Simulation summary

According to r2SCAN meta-GGA, the Fe-Al compound Fe5Al3 [Cmmm, orthorhombic] has a 3d orbital population per Fe atom (occupied states) of 6.8, an occupied Fe 3d band centre relative to E_F of -2.69 eV, a 3p orbital population per Al atom (occupied states) of 2.6 and an occupied Al 3p band centre relative to E_F of -4.00 eV.
According to r2SCAN meta-GGA, HfTiCu4 [Cmmm] has a 5d orbital population per Hf atom (occupied states) of 3.4, an occupied Hf 5d band centre relative to E_F of -2.90 eV, a 3d orbital population per Ti atom (occupied states) of 3.0, an occupied Ti 3d band centre relative to E_F of -2.07 eV, a 3d orbital population per Cu atom (occupied states) of 9.7 and an occupied Cu 3d band centre relative to E_F of -3.81 eV.
According to r2SCAN meta-GGA, Ir1 S1 Si1 [P2_1/c, monoclinic] has a 5d orbital population per Ir atom (occupied states) of 7.9, an iridium 5d band centre (filled states only, valence band top at zero) of -2.95 eV, a 3p orbital population per Si atom (occupied states) of 2.5, a silicon 3p band centre (filled states only, valence band top at zero) of -3.77 eV, a 3p orbital population per S atom (occupied states) of 4.5 and a sulfur 3p band centre (filled states only, valence band top at zero) of -4.23 eV.
At the r2SCAN meta-GGA level, niobium gold tin carbide (Nb4AuSnC2) [P-6m2, hexagonal] shows a 5p orbital population per Sn atom (occupied states) of 2.7, an occupied Sn 5p band centre relative to E_F of -3.85 eV, a 2p orbital population per C atom (occupied states) of 3.2 and an occupied C 2p band centre relative to E_F of -4.66 eV.